DFT results

We ran rev-vdW-DF2//r2SCAN+rVV10 on the reaction O-H* + HfCp(OMe)3 → O-Hf(OMe)3* + CpH (HfCp(OMe)3 = (cyclopentadienyl)trimethoxohafnium) at a full inhibitor layer of aniline (bound by aniline + OH* → C6H6N* + H2O; 4.2 per nm²), less one molecule per cell, on amorphous HfO<sub>2</sub> surface with an OH density of 6.7 nm⁻² (simulation cell cross-section 1.19 nm²) (remark: not checked against measurements; one patch of a glass that a learned potential made) and found that its reaction energy (from the separated reactants to the adsorbed products) is -0.28 eV and its reaction energy (from the separated reactants to the separated products) is -0.31 eV.